the gas-phase ligand exchange VCl4 + AlI3 → VCl3I + AlClI2 by PW6B95-D3(BJ)//ωB97X-D3(BJ) (remark: not checked against measurements) → reaction enthalpy at 298 K -9.2 kJ/mol
protolytic cleavage of a ligand from RhCl3 by (CH3)2NNH2 yielding Rh(CH3N(CH3)NH)Cl2 and HCl in the gas phase by ωB97M-V//ωB97X-D3(BJ) (remark: this method missed its lab check on transition metals' reaction enthalpies; a ground state's spin is unsure) → reaction enthalpy at 298 K -110.2 kJ/mol, Gibbs energy of reaction at 100 °C and 1 bar -96.4 kJ/mol, Gibbs energy of reaction at 200 °C and 1 bar -92.8 kJ/mol, Gibbs energy of reaction at 300 °C and 1 bar -89.3 kJ/mol, Gibbs energy of reaction at 400 °C and 1 bar -86.0 kJ/mol
RuCl4 + HCl → RuHCl5 (gas phase, oxidative addition) by ωB97M-V//ωB97X-D3(BJ) (remark: this method missed its lab check on transition metals' reaction enthalpies; a ground state's spin is unsure; spin-contaminated; a species has a lower, rearranged form) → reaction enthalpy at 298 K 212.1 kJ/mol, Gibbs energy of reaction at 100 °C and 1 bar 257.6 kJ/mol, Gibbs energy of reaction at 200 °C and 1 bar 269.4 kJ/mol, Gibbs energy of reaction at 300 °C and 1 bar 280.8 kJ/mol, Gibbs energy of reaction at 400 °C and 1 bar 292.1 kJ/mol
vapor-phase conversion of TaH3I2 and BH3 into TaH4I and BH2I by exchange of ligands by r2SCAN-D4//ωB97X-D3(BJ) (remark: not checked against measurements) → reaction enthalpy at 298 K 118.5 kJ/mol